According to r²SCAN+rVV10, C₈H₁₂Br₄Se (P1̄, no. 2) has a n(C 2p) per atom summed over filled states of 3.2, a n(H 1s) per atom summed over filled states of 0.7, a centre of gravity of the occupied H 1s states with respect to the top of the valence band of -4.91 eV, a n(Se 4p) per atom summed over filled states of 3.7, a n(Br 4p) per atom summed over filled states of 5.2 and a centre of gravity of the occupied Br 4p states with respect to the top of the valence band of -1.35 eV.
At the DFT (r2SCAN) level, SrLa2Zn9 (R-3m) shows a n(La 5d) per atom summed over filled states of 3.0, a normalized first moment of the occupied La 5d projected density of states about EF of -1.80 eV, a n(La 4f) per atom summed over filled states of 0.2, a normalized first moment of the occupied La 4f projected density of states about EF of -1.10 eV, a n(Zn 3d) per atom summed over filled states of 10 and a normalized first moment of the occupied Zn 3d projected density of states about EF of -7.35 eV.
At the DFT (r2SCAN) level, CuMgY (P6̄2m, no. 189) shows a n(Y 4d) per atom summed over filled states of 2.4, a normalized first moment of the occupied Y 4d projected density of states about EF of -1.63 eV, a n(Cu 3d) per atom summed over filled states of 9.7 and a normalized first moment of the occupied Cu 3d projected density of states about EF of -3.17 eV.
At the r²SCAN+U level, Co₄TmBaO₇ (P1, no. 1) shows a n(Ba 5p) per atom summed over filled states of 5.9, a centre of gravity of the occupied Ba 5p states with respect to the top of the valence band of -12.08 eV, a n(Tm 5d) per atom summed over filled states of 1.2, a centre of gravity of the occupied Tm 5d states with respect to the top of the valence band of -3.70 eV, a n(Co 3d) per atom summed over filled states of 7.1 and a centre of gravity of the occupied Co 3d states with respect to the top of the valence band of -3.27 eV.
At the r²SCAN+rVV10 level, C₂₈H₂₈Br₂N₂O₁₂ (P1̄, no. 2) shows a n(N 2p) per atom summed over filled states of 3.4, a centre of gravity of the occupied N 2p states with respect to the top of the valence band of -6.55 eV, a n(Br 4p) per atom summed over filled states of 5.0 and a centre of gravity of the occupied Br 4p states with respect to the top of the valence band of -1.83 eV.
According to DFT (r2SCAN), Ca3Rh2In3 (P-62m) has a n(Rh 4d) per atom summed over filled states of 8.8, a normalized first moment of the occupied Rh 4d projected density of states about EF of -1.94 eV, a n(In 5s) per atom summed over filled states of 1.4, a normalized first moment of the occupied In 5s projected density of states about EF of -5.65 eV, a n(In 5p) per atom summed over filled states of 2.3 and a normalized first moment of the occupied In 5p projected density of states about EF of -2.27 eV.
According to DFT (r2SCAN), RhCoAs (Pnma, no. 62) has a n(Co 3d) per atom summed over filled states of 7.9, a normalized first moment of the occupied Co 3d projected density of states about EF of -2.08 eV, a n(Rh 4d) per atom summed over filled states of 8.3, a normalized first moment of the occupied Rh 4d projected density of states about EF of -2.78 eV, a n(As 4s) per atom summed over filled states of 1.5 and a normalized first moment of the occupied As 4s projected density of states about EF of -13.01 eV.
At the DFT (r2SCAN) level, Al₈Y₃La (P3m1, no. 156) shows a n(Al 3p) per atom summed over filled states of 2.2 and a normalized first moment of the occupied Al 3p projected density of states about EF of -3.00 eV.
According to DFT (r2SCAN), Rb₂UO₂Cl₄·2H₂O (P1̄, no. 2) has a n(Rb 4p) per atom summed over filled states of 6.0, a centre of gravity of the occupied Rb 4p states with respect to the top of the valence band of -7.87 eV, a n(U 6d) per atom summed over filled states of 1.8, a centre of gravity of the occupied U 6d states with respect to the top of the valence band of -2.57 eV, a n(U 5f) per atom summed over filled states of 2.7 and a centre of gravity of the occupied U 5f states with respect to the top of the valence band of -1.53 eV.
At the DFT (r2SCAN) level, RhMo₂Ti₂ (I4/mmm, no. 139) shows a n(Ti 3d) per atom summed over filled states of 2.8, a normalized first moment of the occupied Ti 3d projected density of states about EF of -2.27 eV, a n(Mo 4d) per atom summed over filled states of 5.3, a normalized first moment of the occupied Mo 4d projected density of states about EF of -2.47 eV, a n(Rh 4d) per atom summed over filled states of 8.3 and a normalized first moment of the occupied Rh 4d projected density of states about EF of -3.46 eV.
According to r²SCAN+rVV10, NpNiBa₂S₅ (Cmc2₁, no. 36) has a n(Ba 5p) per atom summed over filled states of 6.0, a centre of gravity of the occupied Ba 5p states with respect to the top of the valence band of -12.30 eV, a n(Ni 3d) per atom summed over filled states of 8.4, a centre of gravity of the occupied Ni 3d states with respect to the top of the valence band of -2.66 eV, a n(Np 6d) per atom summed over filled states of 2.4 and a n(Np 5f) per atom summed over filled states of 3.9.
According to DFT (r2SCAN), Pt₁₂Mg₃Si (P4/mmm, no. 123) has a n(Pt 5d) per atom summed over filled states of 9.0, a normalized first moment of the occupied Pt 5d projected density of states about EF of -3.44 eV, a n(Si 3p) per atom summed over filled states of 2.6 and a normalized first moment of the occupied Si 3p projected density of states about EF of -5.59 eV.